Calculated properties

| crystal | space group | method | net moment [μB per atom] |
|---|---|---|---|
| LiTlPo | No. 166 | r²SCAN+rVV10 | 0.00 |